Calculated properties

Crystal	System	Method	Remark	Initial-state Zn 1s core-level binding energy shift relative to the Zn average in the defect-free film [eV]	Zn 1s binding energy shift without final-state effects, relative to the same atom in the absence of the defect [eV]
a-InGaZnO4 (low density, 5.24 g/cc)	Zn atom (bonded to 3 O; 3.21 Å from the defect) at an O vacancy holding two H (charge 0; as two H on metals; the missing O was bonded to 1 In, 1 Ga and 1 Zn; nearest metals Ga at 1.7 Å, Zn at 1.8 Å, In at 2.7 Å, Zn at 2.8 Å and In at 3.5 Å)	DFT (r2SCAN)	not checked against measurements; a learned potential made the glass; with the core hole its sign may differ	0.23	0.01